With r²SCAN, we obtain for vacancy-mediated migration of K in IrAl in Pm-3m (occupying the Al lattice site, associated with a missing Al atom) (remark: not checked against measurements; the ideal crystal is unstable in this method; an upper bound; activation energies built on it missed their lab check) a 3D migration barrier of 2.23 eV and an energy of the highest solute–vacancy exchange transition state above the lowest-energy solute–vacancy pair of 1.22 eV. Calculations on vacancy-mediated migration of Fe in Ni2Al3 in P-3m1 (substitutional on the Al site, paired with an Al vacancy, chemical potentials limited by the elemental phases or spontaneous vacancy formation, competing compounds neglected) with PBEsol on r2SCAN geometries (remark: the same calculation in r2SCAN missed its lab check; diffusion in real samples may be far faster) yield an activation energy of diffusion with equilibrium vacancies, Ni-rich of 2.98 eV and an activation energy of diffusion with equilibrium vacancies, Al-rich of 4.01 eV. With transition-state theory on PBEsol with r2SCAN+rVV10's prefactor, we obtain for a single Ag adatom at an A step (with a square microfacet) of Os(0001) (remark: the same calculation in r2SCAN+rVV10 missed its lab check on barriers) a periphery-diffusion hopping rate per path along the foot of the step at 25 °C of 380000 s⁻¹, a periphery-diffusion hopping rate per path along the foot of the step at 100 °C of 9.3e+06 s⁻¹, a periphery-diffusion hopping rate per path along the foot of the step at 250 °C of 3.6e+08 s⁻¹ and a periphery-diffusion hopping rate per path along the foot of the step at 400 °C of 2.8e+09 s⁻¹. With HSE, we obtain for a substitutional N impurity at the O site complexed with a substitutional F impurity at the O site in m-ZrO2 (charge -1, spin 1/2, on the O site with 4 Zr at a mean 2.21 Å and the O site with 3 Zr at a mean 2.09 Å, about C1 symmetry, nucleus: Zr with 7 O at 2.05 to 2.30 Å, 3.3 Å from the atom with the most spin) (remark: hardly checked against measurements for such a metal; the orbital term is left out, and may be large; the isotropic part lacks core polarization) a ⁹¹Zr anisotropic hyperfine coupling constant b (A∥ = a + 2b) of -1.86 MHz. Calculations on a free-standing [110] nanowire (d = 1.94 nm) of NiAl in Pm-3m (Al51Ni51 per period, 102 atoms in total) with r²SCAN (remark: not checked against measurements) yield an energy per atom relative to the bulk crystal at 0 K of 0.342 eV per atom and a (E − E_bulk)/A at 0 K (A the nominal surface area) of 2.27 J/m^2. With r2SCAN+rVV10, we obtain for a single Os adatom on bare tetragonal W2N(001), of the β-Mo2N type (remark: this method missed its lab check on barriers; the adatom is metastable, as it's lower once it enters or rearranges the surface; the slab's magnetism may be an artefact; the surface is metastable, as it has a lower form) a minimum activation energy for surface diffusion by hopping of 1.429 eV. Calculations on the N PKA in BN in F-43m (one simulation of a primary knock-on atom with 4 bonds to boron, 0 K cell of 184 atoms, launched with 32.6 eV roughly 3° off [111] and 68° from head-on toward a bonded neighbor, launch line passing 0.2 Å from the boron atom 4.7 Å ahead) with RPBE on r2SCAN geometries (remark: not checked against measurements) yield a total formation energy of the relaxed residual defects of 14.33 eV. Calculations on Mo3Al in Pm-3n (Cr3Si structure, under uniaxial tensile stress along [111]) with r²SCAN yield a transverse strain perpendicular to the loading direction and to [1-10] at 15% tensile strain of -3.6 %, a transverse strain perpendicular to the loading direction and to [1-10] at 17.5% tensile strain of -4.1 %, a transverse strain perpendicular to the loading direction and to [1-10] at 20% tensile strain of -4.7 %, a transverse strain perpendicular to the loading direction and to [1-10] at 22.5% tensile strain of -5.2 % and a transverse strain perpendicular to the loading direction and to [1-10] at 25% tensile strain of -5.8 %. With PBEsol on HSE06 geometries, we obtain for Cu in an interstitial position complexed with a substitutional Ge impurity at the Si site in α-quartz SiO2 (charge 0, spin 1/2, about C1 symmetry, nucleus: Si with 4 O at 1.61 to 1.62 Å, 2.78 Å from the atom with the most spin) (remark: this charge is never the stable one; the isotropic part lacks core polarization) a ²⁹Si a_iso of -6.96 MHz and an axial component b of the ²⁹Si hyperfine tensor (A∥ = a + 2b) of -1.85 MHz. Calculations on an In atom (bonded to 6 O; 3.13 Å from the defect) at interstitial H (charge -1; as a hydroxyl; nearest metals Ga at 2.5 Å, Ga at 2.6 Å, In at 2.9 Å, In at 3.1 Å and Ga at 3.3 Å) in amorphous ternary oxide containing indium and gallium in a mole ratio of 1 to 2 with r²SCAN (remark: such values missed their lab check, which had only other elements; a learned potential made the glass; it may ionize in a larger cell; metals trap two of the electrons, and in HSE06 such forms are almost never as stable as charge +1) yield a C_Q(¹¹⁵In) of 230 MHz and an EFG asymmetry parameter η of 0.55. Calculations on InAlP2 (P-4m2) with Mg on 3.12% of the In sites (3.4×10²⁰ cm⁻³) (ordered alloy, periodic array of neutral dopants, at the undoped r2SCAN lattice, no spin-orbit coupling) with r²SCAN (remark: the same calculation in HSE06 missed its lab check) yield a m*_opt (holes) of 0.611 m_e and an unscreened plasma energy ħω_p of 0.876 eV. Calculations on Mn adatom on a free-standing 1H-MoSe2 monolayer with two neighbouring V_Se2 column vacancies, top and bottom Se missing in each with RPBE on r2SCAN+rVV10 geometries (remark: the same calculation in r2SCAN+rVV10 missed its lab check) yield an E_ads at the most favorable site, referenced to the isolated atom, positive for binding of 2.91 eV and a lowest-energy-site energy with respect to an adatom on the pristine monolayer of -2.74 eV. With HSE, we obtain for a substitutional Sn impurity at the Ga site complexed with a substitutional Mg impurity at the Ga site in β-Ga2O3 (charge +1, spin 1/2, on the Ga site with 6 O at a mean 2.00 Å and the Ga site with 6 O at a mean 2.00 Å, about C1 symmetry, nucleus: O with 3 Ga at 1.84 to 1.96 Å, 3.03 Å from the atom with the most spin) a spin-up minus spin-down p occupation in the atom's PAW sphere of 0.020 electrons. With HISS, we obtain for C on Ga's site near the interface of Al2O3 on GaN(0001) (3.3 Å into the GaN from interface 1, the Ga face, (0001), of GaN against Al2O3) (remark: one site in one model; includes a wider rearrangement of the stack; involves a charge at which the stack's own anions bond to each other; an unsure charge correction; the same calculation in HSE06 missed its lab check) a +4/+3 trap level above the GaN valence band edge of 0.92 eV and a +3/+1 trap level above the GaN valence band edge of 1.97 eV. With rev-vdW-DF2, we obtain for Rh(C2H4)_ad on the RhAl(110) facet terminated by both Al and Rh and already bearing Al(CH3) at a surface density of 4.0 nm⁻² (surface cell area 1.01 nm²) a net Bader charge of the adsorbate of -1.96 e, a work-function difference between the surface with and without the adsorbate of 0.13 eV and a highest adsorbate normal-mode frequency (harmonic approximation) of 3137 cm^-1. Calculations on H in an interstitial position complexed with a vacant Si site in zinc-blende SiGe in F-43m (alloy with ordered site occupancy, spin-only moment 2 μ_B at charge state -1, 1 μ_B at charge state -2) with DD-r2SCAN + one-dimensional multiphonon theory with HSE06 coupling (remark: the spin is unsure; from an extrapolated curve; such values missed their lab check badly, and real capture can be far faster) yield an electron trapping cross-section at 300 K, direct multiphonon mechanism, trap charge -1 before capture of 1.2e-16 cm².